When the Cu-F complex (substitutional Cu and off-center substitutional F on two Ru sites) in hexagonal Ru (elemental ruthenium) (space group P63/mmc, No. 194) (96-site supercell, 3.19 Å apart, on lattice sites 2.65 Å apart, sharing no host neighbours, F beside 3 Ru) is calculated with r2SCAN, the change in total relaxation volume on association of the two defects is -0.1 Å^3, the maximum host-atom displacement is 0.06 angstrom, the Cu Bader charge is 0.05 e, the nearest Cu–Ru separation is 2.64 angstrom, the distance of the copper atom from its nominal lattice position is 0.03 angstrom and the F Bader charge is -0.68 e.